According to PBEsol, Ag_Cu at the (112)[1-10] symmetric tilt grain boundary in θ-CuAl2 (Γ = 1/0.83 atoms/nm²) (remark: not checked against measurements) has an energy of the solute at its most stable segregation site minus that on a substitutional site in bulk CuAl2 of -0.38 eV.